atomic Ir adsorbed on Ir(111) precovered with 23.3 B per nm², 1.03 nm² cell | optB88-vdW//rev-vdW-DF2 (remark: the same calculation in rev-vdW-DF2 missed its lab check on clean surfaces; the search may have missed a lower arrangement of the layer) | formation energy, Ir(s) reference 0.04 eV | coverage-induced change in adsorption energy from the clean surface (positive if weaker) -1.69 eV
SiHCl adsorbed on the Rh (100) facet | optB88-vdW//rev-vdW-DF2 (remark: the same calculation in rev-vdW-DF2 missed its lab check) | ΔE_form with SiH₄, HCl and H₂ gases as the energy reference -2.78 eV